{"compound": "RhCu2O2F", "space_group": "P2_1/m", "method": "r2SCAN+U", "mean atomic volume [Å³ per atom]": 12.3}
{"compound": "TiMo3B8", "space_group": "P21/m", "method": "r2SCAN", "mean atomic volume [Å³ per atom]": 8.8}